At the AM05 level, cubic Sn6Zr (Fm-3m) shows a bulk modulus B0 of 66 GPa. According to HSEsol, tetragonal Cu2CaSiTe4 (I-42m) (remark: doubtful: the cell is unstable against strain in DFT) has a bulk modulus B0 of 47 GPa. According to HISS, tetragonal Al5RhTi (P4/mmm) has a bulk modulus B0 of 130 GPa. At the PET-OMat-S (machine-learned potential) level, tetragonal WZr2Si2 (P4/mbm) shows a bulk modulus B0 of 164 GPa. According to PET-MAD-S 1.6 (machine-learned potential), Sc2O2Se (P-3m1) has a bulk modulus B0 of 132 GPa. At the SevenNet-l3i5 (machine-learned potential) level, Ti3NbB4 (Cm) shows a bulk modulus B0 of 210 GPa. According to GGA-PBEsol, tetragonal Ni2YMg2 (I4/mmm) has a bulk modulus B0 of 78 GPa. According to PET-OMAD-S (machine-learned potential), hexagonal PtHfSi (P-62m) has a bulk modulus B0 of 182 GPa. According to rVV10, trigonal WNbS3Se (P3m1) has a bulk modulus B0 of 55 GPa. At the GGA-PBEsol level, YAgTiS4 (Imma) shows a bulk modulus B0 of 74 GPa. At the SevenNet-l3i5 (machine-learned potential) level, trigonal BiHgNaF6 (P3) shows a bulk modulus B0 of 70 GPa. At the GGA-PBEsol level, monoclinic NbTlO4 (P2/c) shows a bulk modulus B0 of 143 GPa. According to PET-OMat-S (machine-learned potential), Mg3Y3ZnSi2 (P-62m) has a bulk modulus B0 of 68 GPa. At the MACE-MPA-0+D3(BJ) (machine-learned potential) level, monoclinic ZnCaSrTeO6 (Cm) shows a bulk modulus B0 of 133 GPa. According to PET-OMAD-S (machine-learned potential), TiCuZnIn (Pmmm) has a bulk modulus B0 of 110 GPa. According to GGA-PBEsol, rhombohedral Zn3Mg2SSe4 (R3m) has a bulk modulus B0 of 59 GPa. At the PET-OMAD-S+D3(BJ) (machine-learned potential) level, orthorhombic HgCd2MgSe4 (Pmm2) shows a bulk modulus B0 of 54 GPa. At the r²SCAN level, Mg4Ag3PtSb4 (P-43m) shows a bulk modulus B0 of 73 GPa. According to GGA-PBEsol, trigonal Zn2BeMgO4 (P3m1) has a bulk modulus B0 of 145 GPa. At the HSE06 level, cubic V2BaKO6 (Fm-3m) shows a bulk modulus B0 of 204 GPa. At the MACE-MPA-0+D3(BJ) (machine-learned potential) level, BaCaBiAsO6 (R3) shows a bulk modulus B0 of 124 GPa. According to GGA-PBEsol, tetragonal CuPd2Sc3 (P4/mmm) has a bulk modulus B0 of 115 GPa. According to GGA-PBEsol, hexagonal AgRb3Te (P63/m) has a bulk modulus B0 of 14 GPa. According to rVV10, trigonal La2CCl2 (P-3m1) has a bulk modulus B0 of 37 GPa.